At the HSE06//r2SCAN+rVV10 level, the removal of one surface atom as CO2(g) on initially bare diamond(100), with symmetric dimers (2×1), after adsorbing 15.8 O per nm² (1.01 nm² cell) (remark: not checked against measurements; a rebuilt layer, which a real surface needn't reach; an upper bound; r2SCAN+rVV10's magnetism here may be an artefact) shows a removal energy (at the easiest site found, with any ligands taken from the surface) of 3.59 eV.